Computed values

At the r²SCAN+rVV10, from the optical spectrum level, BaCoP$_{2}$Ru (No. 119) shows a Drude plasma frequency of 3.40 eV.